Computed values

PBEsol on r²SCAN geometries gives Si impurity in hafnium carbide (HfC) (Fm-3m) (chemical potentials bounded by the elemental phases or spontaneous vacancy formation, competing compounds not considered) (remark: the same calculation in r2SCAN missed its lab check; this route is in doubt) a Hf-rich equilibrium activation enthalpy of diffusion via V_Hf, with its most stable site as the zero of energy of 13.37 eV and an activation energy for Hf-vacancy-mediated diffusion at equilibrium under C-rich conditions, referenced to the most stable site of 9.71 eV.
DFT-r2SCAN gives K impurity in hafnium diboride (HfB2) (P6/mmm) (chemical potentials bounded by the elemental phases or spontaneous vacancy formation, competing compounds not considered) (remark: this method missed its lab check; may not be converged with the cell's size; this route is in doubt) a Hf-rich equilibrium activation enthalpy of diffusion via V_Hf, with its most stable site as the zero of energy of 10.60 eV and an activation energy for Hf-vacancy-mediated diffusion at equilibrium under B-rich conditions, referenced to the most stable site of 7.39 eV.
PBEsol on r²SCAN geometries predicts that Y impurity in hafnium nitride (HfN) (Fm-3m) (chemical potentials bounded by the elemental phases or spontaneous vacancy formation, competing compounds not considered) (remark: the same calculation in r2SCAN missed its lab check) has a Hf-rich equilibrium activation enthalpy of diffusion via V_Hf, with its most stable site as the zero of energy of 6.70 eV and an activation energy for Hf-vacancy-mediated diffusion at equilibrium under N-rich conditions, referenced to the most stable site of 4.80 eV.